DFT results

Calculations on the (001) surface of Ni [Fm-3m] (21.1 Å film) with DFT (PBE) yield a mean distance to the nearest neighbour of 2.472 Å, a distance between the film's outermost nuclei of 19.24 Å and a shortest distance between two atoms of 2.441 Å.